Calculated properties

DFT (r2SCAN) predicts that Ba3ZnTiWO9 (P3m1) (gap: own, wavelength: 589, thickness: 500) has a calculated height of the onset of absorption above the band gap of 0.27 eV, a calculated Kane energy of the transition across the least direct gap of 0.00 eV, a refractive index at 589 nm of 2.23 and a birefringence at 589 nm of 0.038.

DFT (r2SCAN) gives Ca2PdH4 (I4/mmm) (gap: own, wavelength: 589, thickness: 500) a calculated height of the onset of absorption above the band gap of 0.60 eV, a calculated Kane energy of the transition across the least direct gap of 3.26 eV and a birefringence at 589 nm of 0.090.

r2SCAN+U gives In3VO6 (Ia-3) (gap: own, wavelength: 589, thickness: 50) a calculated height of the onset of absorption above the band gap of 1.50 eV, a calculated Kane energy of the transition across the least direct gap of 0.00 eV, a refractive index at 589 nm of 2.24 and a birefringence at 589 nm of 0.000.

an independent-particle absorption spectrum (r2SCAN, shifted to HSE06's gap) predicts that BaMnBiF (P4/nmm) (gap: HSE06, wavelength: 193, thickness: 500) has a calculated height of the onset of absorption above the band gap of 0.03 eV, a refractive index at 193 nm of 1.10 and a birefringence at 193 nm of 0.235.

DFT (r2SCAN) predicts that WO3 (P21/c) (gap: own, wavelength: 589, thickness: 500) has a calculated height of the onset of absorption above the band gap of 0.56 eV, a calculated Kane energy of the transition across the least direct gap of 0.00 eV, a refractive index at 589 nm of 2.39 and a birefringence at 589 nm of 0.185. Measurements on WO3 (amorphous) find a refractive index of 2.19 (film, at 550 nm, sputtered without substrate bias, low packing density).

DFT (r2SCAN) gives La2Fe2S5 (Cmc21) (gap: own, wavelength: 589, thickness: 500) a calculated height of the onset of absorption above the band gap of 0.00 eV, a refractive index at 589 nm of 2.93 and a birefringence at 589 nm of 0.484.

an independent-particle absorption spectrum (r2SCAN, shifted to HSE06's gap) predicts that SrCd2P2 (P-3m1) has a calculated height of the onset of absorption above the band gap of 0.07 eV.

an independent-particle absorption spectrum (r2SCAN, shifted to HSE06's gap) gives CuAu-ordered Ga2SbAs (P-4m2) (gap: HSE06, wavelength: 589, thickness: 500) a calculated height of the onset of absorption above the band gap of 0.10 eV, a refractive index at 589 nm of 4.29 and a birefringence at 589 nm of 0.048.

an independent-particle absorption spectrum (r2SCAN, shifted to G0W0's gap) predicts that Cr2Ta2O11 (R-3m) (gap: G0W0, wavelength: 193, thickness: 500) has a calculated height of the onset of absorption above the band gap of 0.09 eV, a refractive index at 193 nm of 1.91 and a birefringence at 193 nm of 0.107.

an independent-particle absorption spectrum (r2SCAN, shifted to HSE06's gap) gives Y3VO6 (Ibca) a calculated height of the onset of absorption above the band gap of 0.22 eV, a birefringence at 589 nm of 0.012 and a refractive index at 589 nm of 1.94.

an independent-particle absorption spectrum (r2SCAN, shifted to HSE06's gap) predicts that ScGaO3 (C2/m) (gap: HSE06, wavelength: 589, thickness: 500) has a calculated height of the onset of absorption above the band gap of 0.06 eV, a refractive index at 589 nm of 1.92 and a birefringence at 589 nm of 0.069.

an independent-particle absorption spectrum (r2SCAN, shifted to HSE06's gap) predicts that Na2CaP4O12 (P4/nbm) (gap: HSE06, wavelength: 589, thickness: 500) has a calculated height of the onset of absorption above the band gap of 0.49 eV, a refractive index at 589 nm of 1.58 and a birefringence at 589 nm of 0.015.